We ran PBE0-D3(BJ) on r²SCAN+rVV10 geometries on the reaction Si-O + H2S → Si-SH + H-O of one molecule with one Si-O bond in BPSG with an atomic ratio B:P:Si = 3:2:14 (modeled as Si<sub>28</sub>B<sub>6</sub>P<sub>4</sub>O<sub>75</sub>) (at one 1.62 Å bond picked as typical, with the attacked Si bonded to 4 O, and the leaving O to 2 Si at an angle of 136° to the bond) (remark: not checked against measurements; the glass is a bond-switching model) and found that its E(pre-reaction complex) − E(empty glass) − E(free molecule) is 0.48 eV. When the reaction Ge-S + H2 → Ge-H + H-S of one molecule with one Ge-S bond in amorphous GeS2 (at one 2.25 Å bond picked for a low transition state, with the attacked Ge bonded to 4 S, and the leaving S to 2 Ge at an angle of 104° to the bond) is calculated with r²SCAN+rVV10 (remark: not checked against measurements; a learned potential made the glass; other bonds change too; the molecule is no longer intact at the start; includes a lasting rearrangement of the glass), the E(pre-reaction complex) − E(empty glass) − E(free molecule) is -0.16 eV. We ran r²SCAN+rVV10 on the reaction Si-O + H2 → Si-H + H-O of one molecule with one Si-O bond in amorphous SiOₓ with x = 1.5 (modelled as Si44O66) (at one 1.63 Å bond picked as typical, with the attacked Si bonded to 3 O and 1 Si, and the leaving O to 2 Si at an angle of 146° to the bond) (remark: not checked against measurements; the glass is a bond-switching model) and found that its E(pre-reaction complex) − E(empty glass) − E(free molecule) is -0.09 eV. We ran r²SCAN+rVV10 on the reaction C=C + HCl → C(Cl)-CH of one molecule with one C=C bond in amorphous carbon hydrogenated to 36 at.% H (model composition C<sub>96</sub>H<sub>54</sub>) (at one 1.32 Å bond picked as typical, with the attacked C bonded to 3 C, and the double bond's other C to 1 H and 2 C at angles of 117° and 122° to the bond) (remark: not checked against measurements; the glass is a bond-switching model) and found that its E(pre-reaction complex) − E(empty glass) − E(free molecule) is 1.03 eV. We ran r²SCAN on r²SCAN+rVV10 geometries on the reaction Si-O + HCl → Si-Cl + H-O of one molecule with one Si-O bond in densified glassy SiO<sub>2</sub> (at one 1.62 Å bond picked as typical, with the attacked Si bonded to 4 O, and the leaving O to 2 Si at an angle of 137° to the bond) (remark: not checked against measurements; the glass is a bond-switching model) and found that its E(pre-reaction complex) − E(empty glass) − E(free molecule) is 1.69 eV. When the reaction Na-O + NH3 → Na-NH2 + H-O of one molecule with one Na-O bond in glassy Na<sub>2</sub>Si<sub>2</sub>O<sub>5</sub> (at one 2.27 Å bond picked for a low transition state, with the attacked Na bonded to 4 O, and the leaving O to 1 Si and 3 Na at angles of 88°, 120° and 139° to the bond) is calculated with PBE0-D3(BJ) on r²SCAN+rVV10 geometries (remark: not checked against measurements; a learned potential made the glass; other bonds change too; the search is unsure in glasses with a metal; includes a lasting rearrangement of the glass), the E(pre-reaction complex) − E(empty glass) − E(free molecule) is -0.84 eV. When the reaction Se-Se + HF → Se-F + H-Se of one molecule with one Se-Se bond in glassy As<sub>2</sub>Se<sub>3</sub> (at one 2.37 Å bond picked as typical, with the attacked Se bonded to 1 Se and 1 As, and the leaving Se to 1 Se and 1 As at an angle of 90° to the bond) is calculated with r²SCAN+rVV10 (remark: not checked against measurements; a learned potential made the glass), the E(pre-reaction complex) − E(empty glass) − E(free molecule) is -0.32 eV. We ran rev-vdW-DF2 on r²SCAN+rVV10 geometries on the reaction Si-N + H2S → Si-SH + H-N of one molecule with one Si-N bond in amorphous Si2N2O (at one 1.69 Å bond picked as typical, with the attacked Si bonded to 3 N and 1 O, and the leaving N to 3 Si at angles of 121° and 139° to the bond) (remark: not checked against measurements; a learned potential made the glass; other bonds change too) and found that its E(pre-reaction complex) − E(empty glass) − E(free molecule) is 2.72 eV. We ran rev-vdW-DF2 on r²SCAN+rVV10 geometries on the reaction Si-N + HBr → Si-Br + H-N of one molecule with one Si-N bond in Si<sub>52</sub>N<sub>56</sub>H<sub>16</sub> supercell representing Si-rich amorphous SiN:H with 13 at% H (at one 1.78 Å bond picked for a low transition state, with the attacked Si bonded to 3 N and 1 Si, and the leaving N to 3 Si at angles of 103° and 113° to the bond) (remark: not checked against measurements; the glass is a bond-switching model) and found that its E(pre-reaction complex) − E(empty glass) − E(free molecule) is -0.33 eV. When the reaction Hf-O + NH3 → Hf-NH2 + H-O of one molecule with one Hf-O bond in glassy Hf<sub>2</sub>Si<sub>2</sub>O<sub>5</sub>N<sub>2</sub> (at one 2.03 Å bond picked as typical, with the attacked Hf bonded to 5 O and 1 N, and the leaving O to 1 Si and 2 Hf at angles of 84° and 131° to the bond) is calculated with r²SCAN on r²SCAN+rVV10 geometries (remark: not checked against measurements; a learned potential made the glass; other bonds change too; the search is unsure in glasses with a metal), the E(pre-reaction complex) − E(empty glass) − E(free molecule) is 0.45 eV. We ran r²SCAN+rVV10 on the reaction Ge-O + CH3OH → Ge-OCH3 + H-O of one molecule with one Ge-O bond in amorphous GeO2 (at one 1.76 Å bond picked as typical, with the attacked Ge bonded to 4 O, and the leaving O to 2 Ge at an angle of 116° to the bond) (remark: not checked against measurements; a learned potential made the glass) and found that its E(pre-reaction complex) − E(empty glass) − E(free molecule) is -0.08 eV. When the reaction Si-O + CH3OH → Si-OCH3 + H-O of one molecule with one Si-O bond in porous organosilicate glass (SiCOH) with two methyl groups to three Si (modelled as Si27C18O45H54) (at one 1.62 Å bond picked as typical, with the attacked Si bonded to 3 O and 1 C, and the leaving O to 2 Si at an angle of 150° to the bond) is calculated with PBE0-D3(BJ) on r²SCAN+rVV10 geometries (remark: not checked against measurements; the glass is a bond-switching model), the E(pre-reaction complex) − E(empty glass) − E(free molecule) is -0.37 eV. When the reaction Ti-O + H2S → Ti-SH + H-O of one molecule with one Ti-O bond in glassy TiO<sub>2</sub> (at one 2.08 Å bond picked for a low transition state and for a low product, with the attacked Ti bonded to 5 O, and the leaving O to 2 Ti at an angle of 143° to the bond) is calculated with r²SCAN on r²SCAN+rVV10 geometries (remark: not checked against measurements; a learned potential made the glass; other bonds change too; the search is unsure in glasses with a metal; includes a lasting rearrangement of the glass), the E(pre-reaction complex) − E(empty glass) − E(free molecule) is 0.78 eV. We ran r²SCAN on r²SCAN+rVV10 geometries on the reaction Al-O + HBr → Al-Br + H-O of one molecule with one Al-O bond in glassy Al<sub>3</sub>O<sub>3</sub>N (at one 1.84 Å bond picked as typical, with the attacked Al bonded to 4 O and 1 N, and the leaving O to 3 Al at angles of 95° and 122° to the bond) (remark: not checked against measurements; a learned potential made the glass; other bonds change too; the search is unsure in glasses with a metal) and found that its E(pre-reaction complex) − E(empty glass) − E(free molecule) is 4.29 eV. We ran rev-vdW-DF2 on r²SCAN+rVV10 geometries on the reaction In-O + H2 → In-H + H-O of one molecule with one In-O bond in amorphous In2O3 (at one 2.23 Å bond picked as typical, with the attacked In bonded to 6 O, and the leaving O to 4 In at angles of 101°, 103° and 114° to the bond) (remark: not checked against measurements; a learned potential made the glass; other bonds change too; the search is unsure in glasses with a metal) and found that its E(pre-reaction complex) − E(empty glass) − E(free molecule) is 1.26 eV. We ran r²SCAN on r²SCAN+rVV10 geometries on the reaction Si-O + HCl → Si-Cl + H-O of one molecule with one Si-O bond in non-crystalline SiOₓ of composition x = 1.75 (Si<sub>40</sub>O<sub>70</sub> cell) (at one 1.65 Å bond picked for a low transition state, with the attacked Si bonded to 3 O and 1 Si, and the leaving O to 2 Si at an angle of 146° to the bond) (remark: not checked against measurements; the glass is a bond-switching model) and found that its E(pre-reaction complex) − E(empty glass) − E(free molecule) is -0.22 eV.